PBEsol gives TaTi5In2 (I4/mmm) an average volume per atom of 17.7 Å³ per atom.
r2SCAN+D3(BJ) predicts that the (110) face of Y5Te (#123) (8.0 Å film) has a work function of 3.06 eV.
PBEsol predicts that NiAgCu2Al6 (Cm) has a ΔH_f of -0.25 eV/atom.
r2SCAN gives phosphorus-site antimony (site 2 of 3) in In6P5As (#115) (1 in 10) a ΔE_sub of 0.58 eV.
r2SCAN+rVV10+SOC predicts that Pt3Pd2Zn4 (#164) (remark: doubtful: it includes the strain energy of another functional's geometry) has a ΔH_f of -0.51 eV/atom.
r2SCAN+rVV10 gives IrPtSn4 (P4/mmm) a DOS within ~0.2 eV of E_F of 0.224 states/eV per atom.
PBEsol predicts that TiW2Mn (#216) has an average volume per atom of 14.2 Å³ per atom.
PBEsol predicts that the (110) face of Ti4CuGa5 (#83) (4.4 Å film) has a DOS within ~0.2 eV of E_F of 1.226 states/eV per atom.
r2SCAN gives the (100) face of Sr2AlBiO6 (#87) (11.1 Å film) a surface energy σ of 1.28 J m-2.
r2SCAN+rVV10 predicts that the (100) surface of MnRh2Sb (I4/mmm) (4.1 Å film) has a DOS within ~0.2 eV of E_F of 0.583 states/eV per atom, a degree of spin polarisation around E_F of 11.24 % and a largest local spin magnetic moment μ_spin of 4.362 Bohr magnetons.
HSE06+D3(BJ) gives ordered Sn0.5Ge0.5Bi2Se4 (#8) (remark: doubtful: it includes the strain energy of another functional's geometry) a ΔH_f of -0.37 eV/atom.
HSE06 predicts that the (110) face of PtAg5 (#123) (4.0 Å film) (remark: doubtful) has a DOS within ~0.2 eV of E_F of 0.279 states/eV per atom.
HSE06 predicts that the (100) surface of SnHg3Se4 (I-42m) (15.7 Å film) has a VBM depth below vacuum of 4.91 eV.
N12 gives a (110) thin film of MgMnAu2 (about 9 Å thick) a magnetic moment of 0.95 μB/atom.
r2SCAN+SOC gives NbVMo2 (Fm-3m) (remark: doubtful: it includes the strain energy of another functional's geometry) a ΔH_f of -0.10 eV/atom.
vdW-DF-cx predicts that CsLaPbF6 (P321) (remark: doubtful) has a harmonic mean of the directional hole effective masses of 4.088 m_0.
HSE06 predicts that oxygen-site selenium (site 1 of 2) in silicon(IV) oxide (#72) (2.08% Se) has an a-axis length of 5.134 Å, a unit-cell parameter b of 10.96 Å, a unit cell dimension c of 8.955 Å, a mean distance between the dopant and its 2 nearest neighbours of 2.207 Å and a per-atom volume change ΔV/V_0 of 2.815 %.
r2SCAN predicts that S substituting for O (next to 1 Cr, 2 Ni and 1 Zn) in ZnCrNiO4 (Imma) (1 in 16) has a ΔE_sub of 2.55 eV.
r2SCAN gives a (10-11) thin film of Pt2Sn5 (about 8 Å thick, with Pb for the outermost Sn) a work function of 3.99 eV.
r2SCAN predicts that copper-site bismuth in 3R-copper indium oxide (1 in 7) has an a-axis length of 3.302 Å, a unit cell dimension c of 17.92 Å, a mean distance between the dopant and its 2 nearest neighbours of 2.275 Å and a per-atom volume change ΔV/V_0 of 2.478 %.
r2SCAN+rVV10 gives the (10-10) face of Sc2RhGa3 (#194) (9.1 Å film) a DOS within ~0.2 eV of E_F of 0.511 states/eV per atom.
MS1 gives ordered Ca3Sn0.5Si0.5O (#225) a harmonic mean of the directional hole effective masses of 0.079 m_0 and an enthalpy of mixing ΔH_mix from the Imma end members Ca3SiO and Ca3SnO of 8.072 meV per atom.
r2SCAN+D3(BJ) gives the (110) face of MgSc5Ir4 (#123) (6.6 Å film) a DOS within ~0.2 eV of E_F of 0.687 states/eV per atom.
optPBE-vdW predicts that iron trigallide (#136) has a theoretical largest energy gap near the Fermi level of 0.473 eV and a theoretical HOMO-LUMO energy gap ΔE_HL of 0.473 eV.